Computed values

Ba$_2$CuAuO$_4$ (space group P4/mmm)
functional: MACE-MPA-0 (machine-learned potential)
energy of formation: -1.67 eV per atom

BaCu3O4 (space group Cmmm)
functional: r²SCAN
energy of formation: -1.31 eV per atom

FrK$_2$F$_3$ (space group P$\bar{3}$m1)
functional: SG4
energy of formation: -2.56 eV per atom

W$_2$CoRu$_5$ (space group I4/mmm)
functional: PET-OMat-S (machine-learned potential)
energy of formation: -0.01 eV per atom

SrCu$_2$ (space group I4$_1$/amd)
functional: GGA-PBEsol
energy of formation: 0.00 eV per atom

Ag$_3$Au$_3$TaNbS$_8$ (space group C222)
functional: PET-MAD-S 1.6 (machine-learned potential)
energy of formation: -0.50 eV per atom

Ba3In4O9 (space group R3)
functional: optB86b-vdW
remark: doubtful: it includes the strain energy of another functional's geometry
energy of formation: -2.20 eV per atom

Al$_5$NAsP$_2$Sb (space group Cm)
functional: HSE
energy of formation: -0.56 eV per atom

LiHTe (space group Ama2)
functional: GGA-PBEsol
energy of formation: -0.39 eV per atom

PbGeS2 (space group R-3m)
functional: MS2
remark: doubtful: it includes the strain energy of another functional's geometry
energy of formation: -0.33 eV per atom

Y$_2$S$_3$ (space group C2/m)
functional: GGA-PBEsol
energy of formation: -2.14 eV per atom
experimental value: Y2S3 (P21/m): formation enthalpy = -1180 kJ/mol (298 K)

B$_4$PBiSb$_2$ (space group R3m)
functional: HSE
remark: doubtful: it includes the strain energy of another functional's geometry
energy of formation: 0.37 eV per atom

Ba$_3$PtAu$_2$As$_3$ (space group R32)
functional: r2SCAN+rVV10
remark: doubtful: it includes the strain energy of another functional's geometry
energy of formation: -1.11 eV per atom

RuAgGaAl (space group F$\bar{4}$3m)
functional: MACE-MPA-0 (machine-learned potential)
energy of formation: -0.19 eV per atom

HfIr$_5$Al$_4$ (space group P4/mmm)
functional: GGA-PBEsol
energy of formation: -0.94 eV per atom

B$_2$CSe (space group I$\bar{4}$2d)
functional: GGA-PBEsol
energy of formation: 0.03 eV per atom

HfCo$_2$Au (space group P4/mmm)
functional: GGA-PBEsol
energy of formation: -0.33 eV per atom

TaRuAl (space group I4mm)
functional: RPA@r2SCAN
energy of formation: -0.45 eV per atom

CaAuCuGe2 (space group I-4m2)
functional: HSE
remark: doubtful: it includes the strain energy of another functional's geometry
energy of formation: -0.41 eV per atom

PbBi$_2$S$_4$ (space group R$\bar{3}$m)
functional: mBEEF
remark: doubtful: it includes the strain energy of another functional's geometry
energy of formation: -0.38 eV per atom

LiSnP (space group P63mc)
functional: GGA-PBEsol
energy of formation: -0.17 eV per atom

Li$_2$CdGeSe$_2$S$_2$ (space group P1)
functional: r²SCAN
energy of formation: -0.95 eV per atom

YRh2B2C (space group I4/mmm)
functional: DFT-LDA
remark: doubtful: it includes the strain energy of another functional's geometry
energy of formation: -0.63 eV per atom

BaLaCd$_2$Zn$_2$ (space group P$\bar{3}$m1)
functional: mBEEF
energy of formation: -0.38 eV per atom